DFT results

Calculations on the point defect Cu_Ni in SnNiIn (space group F-43m) (1 in 8) with r2SCAN yield a substitution energy of 0.54 eV.

Calculations on the point defect Ag_Pt in tetragonal platinum monosulfide (1 in 16) with MACE-MPA-0 (machine-learned potential) yield a substitution energy of 0.77 eV.

With LDA, we obtain for the point defect Cl_S (site 2 of 2) in Hf5S4Se6 (space group P-1) (1 in 8) (remark: doubtful: it includes the strain energy of another functional's geometry) a substitution energy of -0.38 eV.

Calculations on the point defect Br_Se in Cd4SSe2Te (space group I-42m) (1 in 8) with HSE06 (remark: doubtful: it includes the strain energy of another functional's geometry) yield a substitution energy of 0.96 eV.

With PET-OMat-S (machine-learned potential), we obtain for Ti substituting for Mo in TaMoAs2 (space group P-3m1) (1 in 9) a substitution energy of -1.74 eV.

Calculations on the point defect Ag_Cd (site 3 of 4) in Zn2Cd4S3Te3 (space group P1) (1 in 8) with PET-OMAD-S+D3(BJ) (machine-learned potential) yield a substitution energy of 1.27 eV.

With N12, we obtain for the point defect Zr_Sn in chalcopyrite cadmium tin arsenide (1 in 8) (remark: doubtful: it includes the strain energy of another functional's geometry) a substitution energy of -0.18 eV.

Calculations on S substituting for O in cubic ReO3 (space group Pm-3m) (1 in 24) with r2SCAN (remark: doubtful) yield a substitution energy of 3.82 eV.

Calculations on the point defect Fe_Pd in C11b PdTi2 (1 in 9) with r²SCAN+rVV10 (remark: doubtful) yield a substitution energy of 1.46 eV.

With r2SCAN, we obtain for the point defect Mn_Sc (site 1 of 3) in Sc5Mg (space group P-6m2) (1 in 20) a substitution energy of -0.42 eV.

With PBEsol, we obtain for Bi substituting for Sn (site 6 of 7) in Sn7Ge2Si5 (space group Imm2) (1 in 14) (remark: doubtful: it relaxed to a cell whose proportions differ from the given one's by over 8%) a substitution energy of 0.77 eV.

Calculations on Zr substituting for Sn in Ca2SnO4 (space group Pbam) (1 in 4) with PBEsol yield a substitution energy of -4.83 eV.

With HSE06, we obtain for the point defect In_Sn (4-fold site) in Sn3GaZn4Sr2 (space group P-4m2) (1 in 12) (remark: doubtful: it includes the strain energy of another functional's geometry) a substitution energy of 0.11 eV.

Calculations on Pt substituting for Mo in A15 Mo3Sn (space group Pm-3n) (1 in 24) with PBEsol yield a substitution energy of 0.70 eV.

With SevenNet-0 (machine-learned potential), we obtain for P substituting for O (next to 2 Mg and 4 Zn) in Mg2ZnO3 (space group I4/mmm) (1 in 15) a substitution energy of 5.17 eV.

With PET-OMat-S (machine-learned potential), we obtain for In substituting for Pb in Ba4ScPb3O12 (space group Im-3m) (1 in 6) a substitution energy of -0.43 eV.

With PBEsol, we obtain for bromine on the arsenic site in wurtzite GaAs (1 of 24 replaced) (remark: doubtful) a substitution energy of 1.43 eV.

Calculations on the point defect In_Mg in MgCa3Sr (space group Pm-3m) (1 in 6) with vdW-DF-cx (remark: doubtful: it includes the strain energy of another functional's geometry) yield a substitution energy of -1.09 eV.

Calculations on the point defect Mn_As in cadmium diarsenide (CdAs2) (space group I4122) (1 in 16) with HSE06 (remark: doubtful: it includes the strain energy of another functional's geometry) yield a substitution energy of 1.91 eV.

Calculations on the point defect Cu_Ge (site 2 of 3) in ZnPd3La2Ge4 (space group C222) (1 in 12) with PET-OMat-S (machine-learned potential) yield a substitution energy of 0.89 eV.

With r2SCAN, we obtain for the point defect As_Cr in cubic Laves phase Cr2Nb (1 in 16) a substitution energy of -1.71 eV.

With AM05, we obtain for Sb substituting for Mg in Li2CaMgCl6 (space group R3) (1 in 4) (remark: doubtful: it includes the strain energy of another functional's geometry) a substitution energy of 4.90 eV.

Calculations on the point defect Ga_Al in Al2CuLiSe4 (space group I-42m) (1 in 8) with PBEsol yield a substitution energy of 0.65 eV.

Calculations on Pt substituting for Pd (site 1 of 2) in Pd2In (space group Pnma) (1 in 16) with r²SCAN+rVV10 yield a substitution energy of 0.11 eV.

Calculations on the point defect Ga_Al (site 1 of 4) in Al7Ag (space group R-3m) (1 in 28) with HSE06 yield a substitution energy of 0.15 eV.

Calculations on the point defect Li_Zn in ZnCd3S4 (space group R3m) (1 in 4) with PET-MAD-S 1.6 (machine-learned potential) yield a substitution energy of 0.01 eV.

With SevenNet-l3i5 (machine-learned potential), we obtain for the point defect Au_Sc (site 2 of 3) in B-type scandia (1 in 12) a substitution energy of 9.13 eV.

With PBEsol, we obtain for the point defect Au_Ir in Al4CuAg2Ir (space group P3m1) (1 in 4) a substitution energy of 0.73 eV.

Calculations on the point defect Ag_Bi in BiCuAu5 (space group P4/mmm) (1 in 4) with MS-PBEl (remark: doubtful: it includes the strain energy of another functional's geometry) yield a substitution energy of 0.23 eV.

Calculations on Pb substituting for Al in Zr3CuAl3Si2 (space group P31m) (1 in 9) with HSE06 yield a substitution energy of 2.33 eV.

Calculations on a vanadium-on-tungsten substitution (next to 6 S) in W3NbS6Se2 (space group Imm2) (1 in 6) with r²SCAN+D3(BJ) yield a substitution energy of -0.14 eV.

With HSE06, we obtain for the point defect Fe_Co in Co4IrTa (space group F-43m) (1 in 16) (remark: doubtful: it includes the strain energy of another functional's geometry) a substitution energy of -0.66 eV.